Simulation summary

DD-PBE0 gives one Cl atom replacing one O atom in amorphous In-Ga oxide (In:Ga atomic ratio 1:1) (at an O site originally bonded to Ga at 1.84 Å, Ga at 1.86 Å, In at 2.08 Å) (remark: a learned potential made the glass; not checked against measurements; one site in one model; a lower form exists; includes a lasting rearrangement of the glass) a Fermi level, counted upwards from the conduction band minimum, at which the ion takes two electrons and parts into a neutral O vacancy and a distant ion (charge +1) of 0.13 eV.
rev-vdW-DF2 predicts that the reaction SiClI2* → SiI2* + Cl* on Si/Ti-terminated Ti5Si3(0001) (remark: this method missed its lab check; the program warned about an electronic state; an earlier saddle may be higher; further bonds break past the saddle) has a forward activation barrier from the adsorbed reactant of 0.17 eV.
PBEsol ΔSCF on r2SCAN+rVV10 geometries predicts that a C atom (in C2H6In; bonded to 3 H and In; C-In 2.15 Å) of the adsorbed product of the step O-H* + InMe3 → O-InMe2* + CH4 on a-Al$_2$O$_3$ functionalized with OH at 7.2 groups/nm² (coverage 0.90 per nm²) (remark: not checked against measurements; one small patch, and a learned potential made the glass; the surface is metastable, as it has a lower form; the product may have lower forms) has a C 1s core-level shift relative to C bonded to 3 H and In in gas-phase InMe3 of 0.06 eV.
DFT (r2SCAN) predicts that bromine at the [1$\bar{1}$0] tilt Σ3 (111) symmetric coincidence-site-lattice grain boundary in BCC Mo (most stable interstitial site, one solute atom per 0.69 nm²) (remark: this method missed its lab check) has a solute segregation energy, referenced to a substitutional site in bulk Mo (negative values favour segregation) of -0.76 eV.
LC-ωPBE-D3(BJ)/SMD//B3LYP-D4 predicts that the aqueous-phase reaction of Si(OH)$_2$F-OH with H$_3$PO$_4$ and H$_3$O⁺ that breaks the Si–O bond (3 further explicit waters, etchant at 1 mol/L, its parts already together, associative path) (remark: this method missed its lab check) has a Gibbs free energy barrier at 25 °C (largest rise from the reactants or any preceding minimum) of 49.4 kJ mol⁻¹ and a decadic logarithm of the Eyring–Polanyi rate per bond in s⁻¹ at 25 °C with the pre-formed etchant complex at 1 mol dm⁻³ of 4.1.
optB88-vdW//rev-vdW-DF2 gives H$_2$* → 2 H* on CH$_2$CHCH$_2$-precovered Rh(211) (2.8 CH$_2$CHCH$_2$/nm²) (1.07 nm² cell) (remark: the same calculation in rev-vdW-DF2 missed its lab check on clean surfaces' barriers; an adsorbed state may be short-lived; it may split as it lands; the barrier may be too high, as the path starts above the reactants' lowest state) a forward activation barrier from the adsorbed reactant of 0.36 eV.
DFT (r2SCAN) gives an O atom (bonded to 1 In, 1 Ga and 1 Zn at 1.91 to 2.10 Å) in a-InGaZnO (In:Ga:Zn = 1:4:1) (defect-free, quenched sample 4) (remark: such values missed their lab check; a learned potential made the glass) a C_Q(¹⁷O) of 5.04 MHz and an EFG tensor asymmetry of 0.84.
r2SCAN+rVV10 gives a Si₂Ge≡Ge• centre near the SiO$_2$/relaxed Si$_{0.25}$Ge$_{0.75}$(001) interface (1.4 Å into the Si0.25Ge0.75 from interface 1, total charge 0, reaction: Ge• + NH3 → Ge-NH2 + H) (remark: one path at one site in one model; the released atom ends up bonded, not free; an end point may not be fully relaxed; the products have a lower arrangement; not checked against measurements) an energy of the final state with respect to the neutral dangling bond plus free NH$_3$ of 0.73 eV.
optB88-vdW//rev-vdW-DF2 predicts that Co(CO)4 adsorbed on Si-terminated CoSi2(111) precovered with 2.7 N(CH3)2 per nm² (1.12 nm² cell) (remark: the same calculation in rev-vdW-DF2 missed its lab check on clean surfaces) has an E$_{ads}$ (negative if bound) of -2.04 eV and an adsorption energy penalty vs. the clean surface (positive = weaker binding) of -0.23 eV.
BEEF-vdW on rev-vdW-DF2 geometries predicts that an ordered monolayer of the thiol C7H8S (R-SH → RS* + H*, R = benzyl, H* on a surface anion) on bare rutile SnO$_2$(110) (3.11 molecules per nm², 2 per cell) (remark: this kind of calculation missed its lab check; sensitive to the slab's thickness; such changes were mostly too negative) has a vacuum level shift ΔE$_{vac}$ on coating, excluding band bending of -1.25 eV.
RPBE on r2SCAN geometries predicts that a Ni dopant on a P site (NiP) in MoP (P$\bar{6}$m2, #187) (rich limits set by the pure elements or spontaneous vacancies, ignoring other compounds) (remark: not checked against measurements) has a defect formation energy of dissolved Ni, Mo-rich chemical potentials, bulk Ni reference of 1.09 eV and a defect formation energy of dissolved Ni, P-rich chemical potentials, bulk Ni reference of 2.34 eV.
DFT (r2SCAN) predicts that an O atom (bonded to 1 In, 1 Ga and 1 Zn at 1.86 to 2.17 Å) in a-InGaZnO (In:Ga:Zn = 2:1:2) (defect-free, quenched sample 5) (remark: such values missed their lab check; a learned potential made the glass) has a C_Q(¹⁷O) of 4.42 MHz and an EFG tensor asymmetry of 0.19.